DFT results

[GGA-PBE] LuPt3B (space group Pm-3m): mass density = 16.02 g/cm³, signed distance to the hull of all other phases (positive above) = 171 meV/atom, cohesion energy = 6.13 eV/atom, total density of states (TDOS) at EF = 0.45 per eV per atom